Calculated properties

Compound & System & Functional & Remark & Result \\
\hline
α-alumina & sodium at the aluminum position, charge 0, spin 1, about C1 symmetry, nucleus: O with 4 Al at 1.87 to 2.04 Å, 2.17 Å from the atom with the most spin & r2SCAN on HSE06 geometries & in a test radical the isotropic part was over 25% off the all-electron value & isotropic ¹⁷O hyperfine coupling a -31.7 MHz; axial ¹⁷O hyperfine coupling b (A∥ = a + 2b) -24.2 MHz \\
gaseous Cu(acac)(CNMe) & name: (acetylacetonato)(methyl isocyanide)copper & binary-encounter-Bethe (BEB) theory on Hartree-Fock orbitals with an ωB97M-V threshold & not checked against measurements; its ionization threshold is unsure & total electron-impact ionization cross section at 8 eV 0.0560 Å² \\
3C-silicon carbide & silicon vacancy next to antimony at the silicon position, minimum-energy geometry along the jump path & r2SCAN & not checked against measurements & relaxation volume (charge +1, Fermi level at the valence band top) -1.4 Å³; relaxation volume (charge +1, Fermi level at the conduction band bottom) -1.8 Å³ \\
4-atom Ru cluster on the β-Si3N4(10-10) surface terminated by 4.5 NH2 and 4.5 NH per nm² & adsorption only, no surface reaction & PBEsol & the same calculation in r2SCAN+rVV10 missed its lab check; may include a change of the surface itself; an atom lies within the surface; a lower flat form between the capping groups may have been missed; rests on an intact structure that is metastable against reacting with the surface & energy of the heaped or upright form less the flat-lying form -1.14 eV \\